Within PBEsol, rhombohedral La₂Ge₂Se (space group R-3m) (pressurized to 8 GPa) (remark: without LO-TO splitting) is found to have a highest zone-center phonon frequency of 242 cm⁻¹.
Within r2SCAN, tetragonal Ni₆Ga₄AlSn (space group I4/mmm) is found to have a density of states within about 0.4 eV of the Fermi level of 0.367 states/eV per atom.
Within PBEsol, orthorhombic K₂PtSe₂ (space group Immm) (shear strain of +1.5% between the [100] and [010] directions) is found to have a static dielectric constant of 10.3.
Within HSE06, YPd3P (space group I4mm) is found to have a bulk modulus of 136 GPa.
Within PBEsol+D3(BJ), triclinic Ga₄TeS₃H₄ (space group P1) (remark: doubtful: it relaxed to a cell whose proportions differ from the given one's by over 8%) is found to have a volume of 18.1 Å³ per atom.
tetragonal ZnTaN₂ (space group I4₁/amd) was studied in PET-MAD-S 1.6 (machine-learned potential), where its elastic constant C44 equals 110.8 GPa, its Poisson's ratio (Hill average) equals 0.280, its longitudinal speed of sound in a polycrystal equals 6.442 km/s, its transverse speed of sound in a polycrystal equals 3.564 km/s and its elastic Debye temperature equals 546.2 K.
rhombohedral B₂AsSb (space group R3m) was studied in GW (G0W0@HSE06), where its calculated band gap equals 1.37 eV.
Within PET-MAD-S 1.6 (machine-learned potential), tetragonal Ti₃Pd₅ (space group P4/mmm) ((110) biaxial strain, ε = +1.6%) is found to have an energy relative to the unstrained cell of 6.852 meV/atom and a mean in-plane stress, positive in tension of 4.274 GPa.